First-principles data

| Crystal | Space group | Case | experimental value | Functional | Remark | Theoretical min. direct gap [eV] |
|---|---|---|---|---|---|---|
| BiSbSTe2 | R3m | sheet, 3 layers | - | PBE+D3(BJ) | - | 0.383 |
| PbCdTe2 | R-3m | (11-20) surface, 6.5 Å film | - | PBEsol | doubtful: the gap is so narrow that the bands may be crossed or inverted | 0.204 |
| Al2GaAs2P | P3m1 | (11-20) surface plane, 4.0 Å slab | - | r2SCAN | - | 2.434 |
| ZnCl2 | R-3m | sheet, 2 layers | - | HSE06@PBE | - | 5.870 |
| Na3As-type lithium phosphide | - | - | - | r2SCAN | - | 2.563 |
| Sn2SiGe3 | Cm | (010) surface, 6.3 Å film, hydrogen-capped | - | PBE+D3(BJ) | - | 1.563 |
| tetragonal bismuth oxybromide | - | 2D sheet, 3 monolayers | bulk BiOBr (P4/nmm): smallest direct gap 3.0 eV (293 K, optical absorption) | r2SCAN | - | 2.929 |
| 6H-zinc sulfide | - | (10-10) surface plane, 4.4 Å slab | bulk ZnS (6H, P63mc): band gap 3.84 eV | HSE06@PBE | - | 1.826 |
| Zn2STe | R3m | - | - | HSE06@PBE | - | 1.064 |
| Ga2InN3 | Cmc21 | (1 0 0) surface plane, 5.0 Å slab | - | HSE06@PBE | - | 2.220 |
| alpha-lithium aluminate | R-3m | - | - | HSE06@PBE | - | 8.165 |
| ordered In0.75Ga0.25N | Cm | (0 1 0) surface plane, 3.4 Å slab | - | SCAN | - | 1.594 |